{"compound": "diamond cubic silicon", "system": "substitutional copper, charge 0, spin 1/2, about Cs symmetry, nucleus: Si with 4 Si at 2.35 to 2.36 Å, 3.86 Å from the atom with the most spin, mean of 2 alike", "method": "PBEsol on HSE06 geometries", "remark": "not the lowest state that a search found; not HSE06's ground state; a mean over unlike nuclei or directions; may be spin-contaminated; sensitive to the k-mesh; the isotropic part lacks core polarization", "isotropic ²⁹Si hyperfine coupling a [MHz]": -12.3, "axial ²⁹Si hyperfine coupling b (A∥ = a + 2b) [MHz]": -3.67}